Calculated properties

reaction Cu(acac)2* → Cu(CH3C(O)CHC(CH2)O)(acac)* + H* on Al-terminated θ-CuAl2(001), acac: acetylacetonate | r2SCAN+rVV10//rev-vdW-DF2 (remark: this method puts whole depositions too far uphill; the surface itself rearranges; a bond is so stretched that an adsorbate may be little more than its pieces) | ΔEr (each adsorbed species calculated separately): -0.35 eV